With r2SCAN, we obtain for trigonal BaSnB2O6 [P312, No. 149] a pressure coefficient of the highest zone-center phonon frequency of 6.76 cm⁻¹ per GPa, a Grüneisen parameter γ of the highest Γ-point mode of 0.60, a pressure derivative of the highest Raman-active phonon frequency of 6.76 cm⁻¹ per GPa, a γ_min for Γ-point modes with ω > 50 cm⁻¹ of -1.21, a bulk modulus under hydrostatic pressure of 109 GPa and a highest zone-centre vibrational wavenumber excluding the longitudinal-optical (LO) shift of 1233 cm-1.